First-principles data

According to G0W0 from r²SCAN, BaSiB₂O₆ (P1) has a theoretical minimum direct gap minus fundamental gap from G0W0, excluding exciton binding of 0.10 eV.